Computed values

Formula	System	Theory	Remark	Segregation energy from the sixth atomic layer to the top atomic layer (negative if favourable) [eV]	Segregation energy from the sixth atomic layer to the second atomic layer (negative if favourable) [eV]	Segregation energy from the sixth atomic layer to the third atomic layer (negative if favourable) [eV]	Segregation energy from the sixth atomic layer to the fourth atomic layer (negative if favourable) [eV]	Segregation energy from the sixth atomic layer to the top atomic layer, with that site's H gone to the gas as ½ H2 (negative if favourable) [eV]
Si(110) covered with adsorbed hydrogen	neutral In atom on Si's site, lateral cell size 1.25 nm²	r²SCAN+rVV10	this method missed its lab check	0.14	-0.11	-0.02	-0.02	-0.45